First-principles data

formula, system, functional, remark, effective coordination number in cation layer 1 (counted from the polarization's positive face), effective coordination number in cation layer 2 (counted from the polarization's positive face), effective coordination number in cation layer 3 (counted from the polarization's positive face), effective coordination number in cation layer 4 (counted from the polarization's positive face), effective coordination number in cation layer 5 (counted from the polarization's positive face), effective coordination number in cation layer 6 (counted from the polarization's positive face)
a free-standing (111) film of 6 cation layers cut from polar orthorhombic (Pca21) ZrO2, "polar axis c, bare", r²SCAN+rVV10, not checked against measurements, 5.4, 6.7, 6.6, 6.6, 6.6, 5.6